- ordered As2S1.5Se1.5 (space group Cm, #8), isolated sheet, 1L nanosheet: HSE06@PBE calculated smallest direct gap 1.510 eV
- BYNO, (110)-oriented slab, thickness: approx. 9 Å: r2SCAN meta-GGA calculated smallest direct gap 2.755 eV